formula, space group, case, functional, remark, result
rhombohedral Be3ZnS3Te, R3m, -, r2SCAN meta-GGA, without LO-TO splitting, highest-frequency Γ mode without LO–TO splitting 609 cm⁻¹
α-tin(II) oxide, P4/nmm, -, optB88-vdW, without LO-TO splitting, highest-frequency Γ mode without LO–TO splitting 430 cm⁻¹
MnZnCl2, C2/m, on the lattice of MnHgCl2, DFT (PBEsol), -, net magnetization 0.0 μB/atom
monoclinic InGaTe3, P21/m, -, DFT-LDA, -, V/N 32 Å³ per atom
cubic CrAl4, Im-3m, -, DFT-LDA, -, V/N 17 Å³ per atom
orthorhombic V2TiReS8, Pmm2, -, HSE06+D3(BJ), -, calculated band gap 0.0 eV
cubic Au6BSn2, Fm-3m, using the Ni6BSn2 cell parameters, AM05, -, calculated band gap 0.0 eV
tetragonal Cs2GeCl5Br, I4mm, -, vdW-DF2, -, elastic stiffness c33 19.13 GPa; elastic stiffness c44 9.31 GPa; Poisson's ratio (Voigt–Reuss–Hill average) 0.298; polycrystalline longitudinal elastic wave velocity v_l 2.648 km/s; transverse wave speed c_T in a polycrystalline solid 1.421 km/s; Debye characteristic temperature from elastic data 147.9 K
tetragonal B2AsSb, P-4m2, [001] axis strained uniaxially by -2.25%, GLLB-SC, -, calculated smallest direct gap 0.960 eV
AuSn2In, I4/mmm, -, mBEEF, -, formation enthalpy 0.1 eV atom⁻¹
monoclinic Ba4SnSiO8, Pm, -, r2SCAN+rVV10, -, formation enthalpy -2.8 eV atom⁻¹
Be2Br3I, Cm, on the lattice of Be2Cl3I, HSE06+D3, -, average distance from each atom to its closest neighbor 2.204 Å; mean distance d_avg of the 2 nearest atoms from the Br site 2.167 Å
BaNi2P2, I4/mmm, +3.6% biaxial strain in the (001) plane, vdW-DF, without LO-TO splitting, highest-frequency Γ mode without LO–TO splitting 295 cm⁻¹
SrYGa2, Amm2, on the lattice of SrCaGa2, MS2, -, DOS within ~0.2 eV of E_F 0.721 states/eV per atom; average electron speed at the Fermi level 3.456 10⁵ m/s
tetragonal TaNb6Pd, I4/mmm, -, PET-MAD-S 1.6 (machine-learned potential), -, V/N 18 Å³ per atom
RbAuC2, P42/mmc, -, r2SCAN meta-GGA, -, V/N 27 Å³ per atom